MACE-MPA-0 (machine-learned potential) gives an In-for-Pd substitution (InPd) (13-fold site) in Zr3Pd2Zn (space group P4mm, no. 99) (sublattice concentration 1/8) a substitution energy of 1.4 eV.